DFT results

According to HSE06, the (Si_{Al}–B_{Al}) defect complex in aluminum nitride (AlN) (charge 0, spin 1/2, about C1 symmetry, nucleus: Al with 4 N at 1.89 to 1.94 Å, 3.09 Å from the atom with the most spin) (remark: the isotropic part lacks core polarization) has a smallest-magnitude principal value of the ²⁷Al hyperfine tensor of 27.1 MHz, an intermediate-magnitude principal value of the ²⁷Al hyperfine tensor of 27.8 MHz and a largest-magnitude principal component of A(²⁷Al) of 32.9 MHz.
According to HSE06, the (Zr_{Al}–Ga_{Al}) defect complex in α-alumina (charge 0, spin 1/2, about C1 symmetry, nucleus: Al with 6 O at 1.84 to 2.01 Å, 3.5 Å from the atom with the most spin) (remark: this charge is never the stable one; the isotropic part lacks core polarization) has a smallest-magnitude principal value of the ²⁷Al hyperfine tensor of 22.6 MHz, an intermediate-magnitude principal value of the ²⁷Al hyperfine tensor of 22.9 MHz and a largest-magnitude principal component of A(²⁷Al) of 26.9 MHz.